Y$_{2}$Rh$_{5}$SiB$_{2}$ (space group P4/mbm) | r2SCAN meta-GGA | imaginary part of the interband dielectric function at 3 eV: 13 | imaginary part of the interband dielectric function at 5 eV: 11
Nb$_{5}$Pd$_{4}$P$_{4}$ (space group I4/m) | r2SCAN meta-GGA | modulus of rigidity (G): 77.8 GPa | Young's modulus: 207 GPa | Poisson ratio: 0.33 | ρ$_{calc}$: 8.62 g/cm³ | K: 201 GPa | universal anisotropic index: 0.25
Mg$_{3}$NiPd$_{12}$ (space group P4/mmm) | r2SCAN with spin–orbit coupling | nickel orbital moment m$_{orb}$ for S ∥ c: 0.083 Bohr magnetons | orbital magnetic moment of nickel with spins along the a axis: 0.101 Bohr magnetons
NbFeRuPt (space group Pmmm) | r2SCAN meta-GGA | Pt 5d orbital occupancy per atom: 8.9 | occupied Pt 5d band centre relative to E$_{F}$: -4.12 eV